DFT results

At the r2SCAN meta-GGA level, Ca$_2$Mn$_3$CuGe$_4$ [P-4m2] shows a per-atom electron population of the occupied Mn(3d) states of 5.6, a Mn 3d-band center vs. E$_F$ (occupied states) of -3.19 eV, a per-atom electron population of the occupied Cu(3d) states of 9.7, a Cu 3d-band center vs. E$_F$ (occupied states) of -3.34 eV, a per-atom electron population of the occupied Ge(4s) states of 1.5 and a Ge 4s-band center vs. E$_F$ (occupied states) of -9.07 eV.
At the r2SCAN meta-GGA level, Sr2InGa [P21/m] shows a per-atom electron population of the occupied Ga(4p) states of 2.8 and a Ga 4p-band center vs. E$_F$ (occupied states) of -1.42 eV.
At the r²SCAN+rVV10 level, C$_4$H$_8$CaO$_{10}$P$_2$ [P2/c] shows a per-atom electron population of the occupied H(1s) states of 0.5, a mean energy of the filled hydrogen 1s states measured from the valence band edge of -5.53 eV, a per-atom electron population of the occupied C(2p) states of 2.5, a mean energy of the filled carbon 2p states measured from the valence band edge of -4.40 eV, a per-atom electron population of the occupied P(3p) states of 1.3 and a mean energy of the filled phosphorus 3p states measured from the valence band edge of -5.01 eV.
According to r2SCAN meta-GGA, BaPt2S4 [P21/m] has a per-atom electron population of the occupied Ba(5p) states of 6.0, a mean energy of the filled barium 5p states measured from the valence band edge of -12.77 eV, a per-atom electron population of the occupied Pt(5d) states of 8.7, a mean energy of the filled platinum 5d states measured from the valence band edge of -2.69 eV, a per-atom electron population of the occupied S(3p) states of 4.6 and a mean energy of the filled sulfur 3p states measured from the valence band edge of -3.53 eV.